First-principles data

Calculations on ZrMoAl (Imma) with DFT (r2SCAN) yield an average volume per atom of 17.9 Å3/atom.
With r²SCAN+rVV10, we obtain for Mg3MnTe4 (P-4m2) an average volume per atom of 32.8 Å3/atom.
Calculations on CaLaGe3 (Fmmm) with DFT (r2SCAN) yield an average volume per atom of 26.0 Å3/atom.
With r²SCAN, for the best-conducting or the mean polarisation, we obtain for Ta3GaC2 (P63/mmc) (remark: above a zero of ε1 at 0.22 eV that is too damped to count) an energy of the first plasmon for the polarisation of highest conductivity or averaged over polarisations of 22.61 eV.
Calculations on the (10-13) surface of ScHf (P-6m2) with DFT (r2SCAN) yield a specific surface energy of 1.71 J m⁻².
Calculations on Cu2Te3 (C2/m) with r²SCAN+rVV10 yield a net magnetization of 0.00 μ_B/atom.
With r²SCAN+rVV10, we obtain for Cd2Sn2AsP3 (C2) a largest principal value of the r2SCAN BTE lattice thermal conductivity tensor at 300 K of 12.71 W/m-K.
With hybrid DFT (HSE06), we obtain for GdMn3V4O12 (Im-3) (remark: without scattering by spins) a κph(300 K) along a from HSE06 Boltzmann transport calculations of 4.15 W/m-K, a lattice thermal conductivity κb at 300 K from HSE06 BTE calculations of 4.15 W/m-K, a BTE-predicted c-direction phonon thermal conductivity κph at 300 K in HSE06 of 4.15 W/m-K, a mean lattice contribution to the thermal conductivity at 300 K with all elements monoisotopic (Boltzmann equation, HSE06) of 4.44 W/m-K and a lattice thermal conductivity (LTC) along the highest-LTC direction, HSE06-BTE, 300 K of 4.15 W/m-K.
Calculations on ScIn3S6 (R3) with r²SCAN+rVV10 yield a ρ of 4.43 g/cm3, an E_compound − E_competing phases of 28 meV/atom and an E_coh per atom of 4.15 eV/atom.
Calculations on ordered RuSe0.5S1.5 (R-3) (temperature: 600, bands: hse06, carriers: electrons, doping: 19) with AMSET without the carriers' screening of phonons (r²SCAN's bands fitted to HSE06's, with spin-orbit coupling) yield an AMSET-predicted Seebeck coefficient α at 600 K for 10¹⁹ cm⁻³ electron doping of -265 μV/K, a maximum n-type power factor at 600 K (AMSET) of 20.5 μW/(cm K²), an AMSET-calculated best-axis power factor (PF) at 600 K, maximized over electron concentration of 21.3 μW/(cm K²), an n-type power factor anisotropy at 600 K (AMSET, best-axis peak over worst-axis value at the same doping) of 1.1 and a ZT at optimal n-type doping (T = 600 K, assumed κL) of 0.73.
With DFT (r2SCAN), we obtain for Au2SiO3 (Cmcm) a lattice thermal conductivity along the a axis at 300 K from the Boltzmann transport equation with r2SCAN of 2.02 W/m-K, a κph(300 K) parallel to b from the Peierls–Boltzmann equation at the r²SCAN level of 1.76 W/m-K, a lattice contribution to the c-axis thermal conductivity at 300 K from Boltzmann transport theory at the r2SCAN level of 4.84 W/m-K, a phonon mean free path at 50% cumulative lattice thermal conductivity at 300 K (BTE, r2SCAN) of 3.9 nm, a lattice contribution to the thermal conductivity at 300 K (directional average, single isotope per element, r2SCAN + BTE) of 2.88 W/m-K and a 4ph scattering rate Γ_4ph normalised by the total rate for heat-carrying modes at 300 K (BTE with r2SCAN force constants) of 22.4 %.
Calculations on chalcopyrite CdSiAs2 (I-42d) with phonons at Γ and the response to a field (r²SCAN) yield a zero-frequency dielectric constant ε(0) given to AMSET of 13.9 and an effective polar optical phonon energy of 25 meV.